First-principles data

According to the study of adsorption in HSE06 (starting from r²SCAN+rVV10's structures), a (100)-oriented surface of half-Heusler HfPtSn (slab: large) has a CO adsorption energy (HSE06) of -1.52 eV.

At the the study of adsorption in HSE06 (starting from r²SCAN's structures) level, a (101)-oriented surface of Sr<sub>3</sub>Sc<sub>2</sub>O<sub>6</sub> (#139) (slab: large) shows a CO adsorption energy (HSE06) of -0.80 eV.